First-principles data

Ga<sub>6</sub>PtRhBa<sub>2</sub> (R-3m); r²SCAN; unscreened plasma energy of free electrons: 2.39 eV; least unscreened plasma energy over polarisations: 2.28 eV; lowest plasmon: 11.94 eV; sunlight absorbed by an opaque piece: 44 %; daylight through a 10 nm film: 21 %; width of hyperbolic range: 0.00 eV
BaYbZn2Sn2 (P-3m1); r²SCAN; unscreened plasma energy of free electrons: 2.88 eV; least unscreened plasma energy over polarisations: 1.80 eV; lowest plasmon: 11.32 eV; sunlight absorbed by an opaque piece: 51 %; daylight through a 10 nm film: 21 %; width of hyperbolic range: 0.00 eV
Zn<sub>9</sub>ZrMg<sub>2</sub> (R-3m); r²SCAN; unscreened plasma energy of free electrons: 3.59 eV; least unscreened plasma energy over polarisations: 3.02 eV; lowest plasmon: 13.20 eV; sunlight absorbed by an opaque piece: 37 %; daylight through a 10 nm film: 14 %; width of hyperbolic range: 0.00 eV
Ga<sub>2</sub>RuSc (P2<sub>1</sub>/m); r²SCAN; unscreened plasma energy of free electrons: 3.53 eV; least unscreened plasma energy over polarisations: 3.17 eV; lowest plasmon: 16.94 eV; sunlight absorbed by an opaque piece: 46 %; daylight through a 10 nm film: 23 %; width of hyperbolic range: 0.00 eV
In<sub>2</sub>Pt<sub>2</sub>PdZr<sub>3</sub>Mg (Amm2); r²SCAN; unscreened plasma energy of free electrons: 3.14 eV; least unscreened plasma energy over polarisations: 1.36 eV; lowest plasmon: 14.05 eV; plasmonic quality −ε1/ε2 at 633 nm: 0.04; sunlight absorbed by an opaque piece: 44 %; daylight through a 10 nm film: 20 %
Sc<sub>2</sub>N (R-3m); r²SCAN; unscreened plasma energy of free electrons: 2.57 eV; least unscreened plasma energy over polarisations: 0.55 eV; lowest plasmon: 12.89 eV; sunlight absorbed by an opaque piece: 56 %; daylight through a 10 nm film: 53 %; width of hyperbolic range: 0.00 eV
Cu<sub>8</sub>CaSb<sub>4</sub> (I4/m); r²SCAN; unscreened plasma energy of free electrons: 3.76 eV; least unscreened plasma energy over polarisations: 2.91 eV; lowest plasmon: 14.29 eV; sunlight absorbed by an opaque piece: 45 %; daylight through a 10 nm film: 24 %; width of hyperbolic range: 0.00 eV
Be<sub>2</sub>CuPd<sub>3</sub> (P4/mmm); r²SCAN; unscreened plasma energy of free electrons: 6.37 eV; least unscreened plasma energy over polarisations: 6.27 eV; lowest plasmon: 14.45 eV; plasmonic quality −ε1/ε2 at 633 nm: 0.52; sunlight absorbed by an opaque piece: 35 %; daylight through a 10 nm film: 28 %